DFT results

YAg2Ga2 (space group I4/mmm) by r2SCAN -> average DOS within approximately ±0.2 eV of the Fermi level 0.475 states/eV per atom, VRH shear modulus G 30.63 GPa, E_VRH 82.67 GPa, elastic tensor component C11 121.0 GPa, elastic tensor component C12 66.92 GPa, elastic tensor component C13 80.70 GPa
SnPAs2 (space group R3m) by BEEF-vdW -> average DOS within approximately ±0.2 eV of the Fermi level 0.355 states/eV per atom, avg. Fermi velocity v_F 5.883 10⁵ m/s
PbHgS2 (space group P4/mmm) by HSE06 -> average DOS within approximately ±0.2 eV of the Fermi level 0.228 states/eV per atom
Y3Pt2Ni3 (space group P-62m), in the unit cell of Y3Pt2Au3 by r2SCAN -> average DOS within approximately ±0.2 eV of the Fermi level 0.772 states/eV per atom
VCo2Si3 (space group R3m), +0.5% uniaxial strain along [0001] by vdW-DF2 -> average DOS within approximately ±0.2 eV of the Fermi level 0.461 states/eV per atom
Ni5Sn (space group Cmmm) by WC -> average DOS within approximately ±0.2 eV of the Fermi level 1.432 states/eV per atom
WAl2 (space group P6422), at 4 GPa by r2SCAN -> average DOS within approximately ±0.2 eV of the Fermi level 0.684 states/eV per atom
Zr3PdNiCuAl3 (space group P-6), +1.5% biaxial strain in (11-20), no Poisson relaxation by HSEsol+SOC -> average DOS within approximately ±0.2 eV of the Fermi level 0.435 states/eV per atom
Mo2ZnC (space group R-3m) by PBEsol -> average DOS within approximately ±0.2 eV of the Fermi level 0.724 states/eV per atom, avg. Fermi velocity v_F 3.676 10⁵ m/s
HgMnSeTe (space group P3m1), in the unit cell of HgZnSeTe by SOGGA -> average DOS within approximately ±0.2 eV of the Fermi level 0.282 states/eV per atom, degree of spin polarisation around E_F -64.54 %, highest spin magnetic moment among all atomic sites 4.290 μ_B
NbNi5 (space group C2/m) by GAM -> average DOS within approximately ±0.2 eV of the Fermi level 0.849 states/eV per atom
La3Zn2N3P2 (space group I4/mmm) by PBEsol -> average DOS within approximately ±0.2 eV of the Fermi level 0.411 states/eV per atom
Ni2Cu3 (space group Immm), +2% biaxial strain in the (100) plane, other dimensions held by HSE06 -> average DOS within approximately ±0.2 eV of the Fermi level 0.317 states/eV per atom, highest spin magnetic moment among all atomic sites 0.928 μ_B
AuCu (space group Pm-3m) by r²SCAN+D3(BJ) -> average DOS within approximately ±0.2 eV of the Fermi level 0.291 states/eV per atom, avg. Fermi velocity v_F 11.26 10⁵ m/s
PtCu (space group Pm-3m) by r²SCAN-L -> average DOS within approximately ±0.2 eV of the Fermi level 1.297 states/eV per atom, avg. Fermi velocity v_F 2.856 10⁵ m/s
ZrVS2 (space group Pmma) by r2SCAN -> average DOS within approximately ±0.2 eV of the Fermi level 0.349 states/eV per atom, degree of spin polarisation around E_F -15.02 %, highest spin magnetic moment among all atomic sites 2.157 μ_B
Co2NiPd (space group P4/nmm) by PBEsol -> average DOS within approximately ±0.2 eV of the Fermi level 1.062 states/eV per atom, degree of spin polarisation around E_F -70.87 %, highest spin magnetic moment among all atomic sites 1.815 μ_B, K_u -0.344 MJ/m³, orbital magnetic moment of the most magnetic element 0.079 μ_B
RuPt2AgAu4 (space group R-3m) by GAM -> average DOS within approximately ±0.2 eV of the Fermi level 0.572 states/eV per atom, degree of spin polarisation around E_F -55.81 %, highest spin magnetic moment among all atomic sites 2.168 μ_B
CoNi3SiGe (space group P3m1) by LDA -> average DOS within approximately ±0.2 eV of the Fermi level 0.553 states/eV per atom
UCoAl (space group P-62m), +2.25% (0001) biaxial strain by PBEsol+SOC -> average DOS within approximately ±0.2 eV of the Fermi level 1.531 states/eV per atom, highest spin magnetic moment among all atomic sites 1.033 μ_B, largest absolute orbital contribution to an atom's magnetic moment 1.112 μ_B
TaZn2 (space group Fd-3m) by HSE06 -> average DOS within approximately ±0.2 eV of the Fermi level 0.330 states/eV per atom, VRH shear modulus G 102.6 GPa, E_VRH 253.3 GPa, elastic tensor component C11 302.9 GPa, elastic tensor component C12 86.46 GPa, elastic tensor component C44 99.10 GPa
Hf2GaC (space group R3m), under an applied pressure of 6 GPa by HSE06 (remark: doubtful: the average over energy may be far from the value at the Fermi level itself, and can even change the other way) -> average DOS within approximately ±0.2 eV of the Fermi level 0.188 states/eV per atom
B2 HfRu (space group Pm-3m), -1.5% [111] uniaxial strain by LAK -> average DOS within approximately ±0.2 eV of the Fermi level 0.151 states/eV per atom, avg. Fermi velocity v_F 7.727 10⁵ m/s, E_strained − E_unstrained 3.138 meV/atom, uniaxial stress (tension positive) -3.757 GPa
ScCuZnAl (space group F-43m) by WC -> average DOS within approximately ±0.2 eV of the Fermi level 0.290 states/eV per atom, avg. Fermi velocity v_F 8.044 10⁵ m/s
ZrCoNiCu (space group Pmmm), in the unit cell of TiCoNiCu by r2SCAN -> average DOS within approximately ±0.2 eV of the Fermi level 0.174 states/eV per atom, avg. Fermi velocity v_F 4.121 10⁵ m/s, VRH shear modulus G 117.2 GPa, E_VRH 309.8 GPa, highest spin magnetic moment among all atomic sites 0.000 μ_B, Hill-averaged Poisson ratio 0.321
FeZn2Al6 (space group P-62m) by PBEsol -> average DOS within approximately ±0.2 eV of the Fermi level 0.421 states/eV per atom
InBi (space group P-6m2), +2% uniaxial strain along [0001], other dimensions held by rev-vdW-DF2 (remark: doubtful: the k-mesh, or the interpolation on it, may be too coarse) -> average DOS within approximately ±0.2 eV of the Fermi level 0.545 states/eV per atom
Ag8Cu (space group P-3m1) by vdW-DF-cx -> average DOS within approximately ±0.2 eV of the Fermi level 0.272 states/eV per atom
Sc3RuGa3Ge2 (space group P-62m) by OFR2 -> average DOS within approximately ±0.2 eV of the Fermi level 0.266 states/eV per atom
Ta3Co5 (space group Cmmm), under an applied pressure of 8 GPa by PBEsol -> average DOS within approximately ±0.2 eV of the Fermi level 0.891 states/eV per atom
MoNi3 (space group Pmmn), +2.4% biaxial strain in (010), no Poisson relaxation by r2SCAN -> average DOS within approximately ±0.2 eV of the Fermi level 0.720 states/eV per atom, E_strained − E_unstrained 22.91 meV/atom, direction-averaged in-plane stress σ_ip (positive for tension) 12.48 GPa
NbMoAgAl5 (space group Pmm2) by HSE06 -> average DOS within approximately ±0.2 eV of the Fermi level 0.245 states/eV per atom